Computed values

Calculations on Mg2LaTaN4 [Pmn2_1, no. 31] with DD-r2SCANH yield a computed maximum bandgap in the neighbourhood of the Fermi energy of 3.929 eV and a computed HOMO-LUMO gap of 3.929 eV.